Calculated properties

Calculations on hexagonal WSi2 (space group P6222) with PBEsol (remark: doubtful: it includes the strain energy of another functional's geometry) yield an energy relative to the MoSi2 type structure of 67.95 meV/atom.